We ran DFT-PBEsol on tetragonal Ru3VSi2 (P4/mmm) and found that its density of states within about 0.2 eV of the Fermi energy is 0.562 states/eV per atom, its spin polarisation near the Fermi level is 0.18 %, its shear modulus (VRH average) is 124.8 GPa, its VRH-averaged elastic modulus E is 325.4 GPa, its elastic stiffness coefficient c11 is 472.5 GPa and its elastic stiffness coefficient c12 is 165.0 GPa.
We ran SevenNet-0 (machine-learned potential) on trigonal AgCo3Ir2(11-20) surface (P3m1) (5.3 Å film) and found that its surface formation energy is 2.1 J/m2.
When Ag_Sn in monoclinic Ti3SnO7 (P21/m) (1 in 4) is calculated with DFT-PBEsol (remark: doubtful), the theoretical maximum gap around the Fermi energy is 0.826 eV and the theoretical gap between the highest occupied and lowest unoccupied levels is 0.000 eV.
We ran DFT-HSE06 on monoclinic Pd7MgSb2As2(100) surface (C2/m) (8.1 Å film) and found that its theoretical bandgap energy is 0.0 eV.
We ran DFT-r2SCAN on hexagonal Sn3PtRh2La3(10-10) surface (P-62m) (19.4 Å film) and found that its mean nearest-neighbour distance is 2.877 Å, its height difference between the highest and lowest nuclei in the film is 18.24 Å and its shortest interatomic distance is 2.676 Å.
When tetragonal PtLa3Te2 (I4/mmm) is calculated with DFT-HSE06, the theoretical bandgap energy is 0.0 eV.
When Ga3B4P7 (I-4m2) is calculated with PET-OMat-S (machine-learned potential), the incompressibility is 114 GPa.
When orthorhombic Ga3Sr2 (Fdd2) is calculated with DFT-HSE06, the density of states within about 0.4 eV of the Fermi energy is 0.420 states/eV per atom.